Calculated properties

CeNiC2 [No. 38], double counting: fixed, bands: r2scan, kelvin: 600 | r2SCAN+DMFT at 600 K with a fixed double counting and no 4f levels on trivalent Ce, paramagnetic | band gap of the paramagnetic state from DMFT: 0.0 eV | correlation-induced mass enhancement calculated with DMFT: 1.06 | linear specific-heat coefficient γ (DMFT, per f.u.): 4.4 mJ/(mol K²) | long-time local moment from DMFT: 0.04 μB | equal-time local moment from DMFT: 1.04 μB
MnCo3Si4 [No. 146] | r2SCAN | max. atomic moment: 0.61 μB | saturation magnetization: 0.27 T | absolute spin polarisation at the Fermi level: 41 % | E(lowest non-FM order) − E(FM): 26 meV per magnetic atom
Ta2N [No. 164] | r2SCAN | net spin moment: 0.00 μB per atom
K6Li2MnW6O24·12H2O [R-3m] | r2SCAN+U+rVV10 | V/N: 11.3 Å³ per atom
AlVO3 [R-3], start: HSE06 | spin-polarised G0W0@HSE06 | energy of the lowest unoccupied d state relative to the CBM (G0W0 on HSE06): 0.00 eV
Ag3BiTe3 [No. 148] | r2SCAN+rVV10 | net spin moment: 0.00 μB per atom
LiSi2N3 [Cmc21] | r2SCAN+rVV10 | volumetric mass density: 3.02 g/cm3 | formation energy ΔEcp relative to the most competing phases: -110 meV atom⁻¹ | crystal binding energy relative to isolated atoms: 5.65 eV/atom
kesterite AgCuZnSnSe4, (213)-oriented surface | r2SCAN (remark: may be polar) | surface energy σ: 0.43 J/m2
KLi2(OH)3 [P21/m] | HSE06 | calculated direct band gap: 6.62 eV
Li2BeI4 [No. 82], (100)-oriented surface | r2SCAN+rVV10 | surface energy σ: 0.30 J/m2
Ag2ZnSnSe2S2 [No. 5] | r2SCAN+rVV10 | net spin moment: 0.00 μB per atom
MnCo4Ge6 [No. 121] | r2SCAN | calculated energy gap: 0.00 eV